Simulation summary

With OFR2, we obtain for the (100) face of GaNiZr4 (space group #97) (13.3 Å slab) a near-Fermi-level density of states (DOS, window half-width ≈ 0.2 eV) of 1.245 states/eV per atom.
With r2SCAN, we obtain for a freestanding sheet of Sn2NbS6 (space group #148) (2-layer stack) a near-Fermi-level density of states (DOS, window half-width ≈ 0.2 eV) of 0.222 states/eV per atom.
Calculations on a slab cut parallel to the (100) plane of AgMgSr (thickness ≈ 8 Å, indices referred to the ordered cell, Au substituted for the outermost Ag) with LDA yield a near-Fermi-level density of states (DOS, window half-width ≈ 0.2 eV) of 0.529 states/eV per atom.
With HSE06, we obtain for the (110) face of Ga2InSb3 (space group #20) (12.0 Å slab) a near-Fermi-level density of states (DOS, window half-width ≈ 0.2 eV) of 0.338 states/eV per atom.